We ran transition-state theory on optB88-vdW//r²SCAN+rVV10 on the reaction HfCp2Cl2 → Hf(C5H5)2Cl* + Cl* (HfCp2Cl2 = dichlorobis(cyclopentadienyl)hafnium) at a full inhibitor layer of acetic acid (bound by AcOH → C2H3O2* + ½ H2; 7.6 per nm²) on bare Ru(0001) (1.57 nm² cell, gas at 10 Pa) (remark: not checked against measurements; a surface atom is drawn up, over an unknown barrier; an inhibitor lifts off the surface, over an unknown barrier; from a constrained structure, not a true saddle; includes a rearrangement of the surface; the final products' energy is unknown; the inhibitors move aside, over an unknown barrier; with estimated vibrations) and found that its log10 of the net rate per site in s⁻¹, ignoring competing reactions (150 °C) is -39.6, its log10 of the net rate per site in s⁻¹, ignoring competing reactions (250 °C) is -32.4 and its log10 of the net rate per site in s⁻¹, ignoring competing reactions (350 °C) is -27.6.
We ran transition-state theory on r²SCAN+rVV10 on the reaction O-H* + AlH3(NMe3) → O-AlH2(NMe3)* + H2 (AlH3(NMe3) = trihydrido(trimethylamine)aluminium) on model SiOCH: methylated a-SiO2, 2.8 Si-CH3 nm⁻², 1.4 OH nm⁻² (cell footprint 1.45 nm², gas pressure set to 10 Pa) (remark: this method missed its lab check on sticking probabilities; one patch of a glass that a learned potential made; the slab may have a lower form) and found that its log10 of the net rate per site in s⁻¹, ignoring competing reactions (150 °C) is 3.0, its log10 of the net rate per site in s⁻¹, ignoring competing reactions (250 °C) is 2.3, its log10 of the net rate per site in s⁻¹, ignoring competing reactions (350 °C) is 1.9 and its log10 of the net rate per site in s⁻¹, ignoring competing reactions (450 °C) is 1.5.
We ran transition-state theory on r²SCAN+rVV10 on the reaction O-H* + MoO2Cl2 → O-MoOCl2(OH)* on amorphous HfO2 with 6.7 OH per nm² (1.19 nm² cell, gas at 10 Pa) (remark: this method missed its lab check on sticking probabilities; a higher saddle may lie on the way; one patch of a glass that a learned potential made; the product can fall back, so it assumes a further step that takes 1 s; with estimated vibrations) and found that its log10 of the net rate per site in s⁻¹, ignoring competing reactions (150 °C) is -2.9, its log10 of the net rate per site in s⁻¹, ignoring competing reactions (250 °C) is -2.2, its log10 of the net rate per site in s⁻¹, ignoring competing reactions (350 °C) is -1.9 and its log10 of the net rate per site in s⁻¹, ignoring competing reactions (450 °C) is -3.0.
We ran transition-state theory on ωB97M-V//r²SCAN+rVV10 on the reaction HfCl4 → HfCl3* + Cl* (opening one of the surface's Si-N bonds) on a-Si3N4 (F: 4.3 nm⁻², NH: 4.3 nm⁻²) (cell footprint 1.16 nm², gas pressure set to 10 Pa) (remark: r2SCAN+rVV10 missed its lab check on sticking probabilities; its edge-sharing tetrahedra may be unusually reactive; one patch of a glass that a learned potential made; the product can fall back, so it assumes a further step that takes 1 s; the saddle covers only part of the step; the slab has a lower form; with estimated vibrations) and found that its log10 of the net rate per site in s⁻¹, ignoring competing reactions (150 °C) is -8.0, its log10 of the net rate per site in s⁻¹, ignoring competing reactions (250 °C) is -9.2, its log10 of the net rate per site in s⁻¹, ignoring competing reactions (350 °C) is -9.9 and its log10 of the net rate per site in s⁻¹, ignoring competing reactions (450 °C) is -10.5.
When the reaction O-[C4H12NSi]* + MoO2Cl2 → O-MoOCl2(O[C4H12NSi])* at a full inhibitor layer of bis(dimethylamino)dimethylsilane (bound by SiMe2(NMe2)2 + H* → SiC4H12N* + C2H7N; 1.8 per nm²) on a-Al2O3 (7.2 OH/nm²) (cell footprint 1.11 nm², gas pressure set to 10 Pa) is calculated with transition-state theory on rev-vdW-DF2//r²SCAN+rVV10 (remark: not checked against measurements; one patch of a glass that a learned potential made; the product can fall back, so it assumes a further step that takes 1 s; the slab has a lower form; with estimated vibrations), the log10 of the net rate per site in s⁻¹, ignoring competing reactions (250 °C) is -7.8, the log10 of the net rate per site in s⁻¹, ignoring competing reactions (400 °C) is -7.5 and the log10 of the net rate per site in s⁻¹, ignoring competing reactions (550 °C) is -8.6.